Simulation summary

crystal; space group; system; method; remark; result
monoclinic NbTi3O8; P2/m, #10; +2% biaxial strain in the (010) plane; DFT (r2SCAN); doubtful; density of states within about 0.4 eV of the Fermi level 0.288 states/eV per atom
Zr3Mo3C2N4; P-3m1; -; DFT-PBE; -; density of states within about 0.4 eV of the Fermi level 0.483 states/eV per atom
monoclinic Ni3Au2Ag3Sn4; P2/m, #10; -; DFT-PBEsol; -; density of states within about 0.4 eV of the Fermi level 0.409 states/eV per atom
tetragonal NbNi9Ga2; P4/mmm, #123; -2% biaxial strain in the (001) plane; WC; doubtful: the average over energy may be far from the value at the Fermi level itself, and can even change the other way; density of states within about 0.4 eV of the Fermi level 0.532 states/eV per atom
SnZnSe2; I4/mcm; -; DFT-PBEsol; -; density of states within about 0.4 eV of the Fermi level 0.406 states/eV per atom
hexagonal ZrFe6Ge6; P6/mmm, #191; no spin; DFT-PBE; doubtful; density of states within about 0.4 eV of the Fermi level 1.443 states/eV per atom
D8m pentamolybdenum trisilicide; -; +1.5% biaxial strain in the (110) plane; DFT-PBEsol; -; "density of states within about 0.4 eV of the Fermi level 0.652 states/eV per atom; energy relative to the unstrained cell 8.996 meV/atom; mean in-plane stress, positive in tension 6.790 GPa"
monoclinic ScBAs2; Cm, #8; -; DFT (r2SCAN); -; density of states within about 0.4 eV of the Fermi level 0.222 states/eV per atom
rhombohedral TaCo3; R-3m, #166; -; MS2; -; density of states within about 0.4 eV of the Fermi level 0.745 states/eV per atom
orthorhombic TaW2O8; Amm2, #38; -; DFT-PBE; -; density of states within about 0.4 eV of the Fermi level 0.198 states/eV per atom
orthorhombic SnCdSSe; Pmc21, #26; on the lattice of SnGeSSe; rVV10; -; "density of states within about 0.4 eV of the Fermi level 0.178 states/eV per atom; highest zone-centre vibration of the computed cell 251.3 cm⁻¹"
cubic LiTe2O6; Fd-3m, #227; -; DFT-PBEsol; -; density of states within about 0.4 eV of the Fermi level 0.074 states/eV per atom
tetragonal Pb3V2O7; I4/mmm, #139; -; LAK; -; density of states within about 0.4 eV of the Fermi level 0.356 states/eV per atom
orthorhombic Au4In7Sb; Amm2, #38; -; rVV10; -; density of states within about 0.4 eV of the Fermi level 0.324 states/eV per atom
YBCO (YBa2Cu3O7); -; +2.25% shear strain between [010] and [100]; DFT-PBEsol; -; "density of states within about 0.4 eV of the Fermi level 0.313 states/eV per atom; energy relative to the unstrained cell 1.853 meV/atom; shear stress 2.024 GPa"
TaNb2N3; Amm2; -; DFT (LDA); -; density of states within about 0.4 eV of the Fermi level 0.203 states/eV per atom